Computed values

Nb2SSeTe2 in P3m1, No. 156, P3m1 order with 31% unlike pairs by RPA@r2SCAN -> energy relative to the P3m1 ordering with 8% unlike pairs -2.030 meV per atom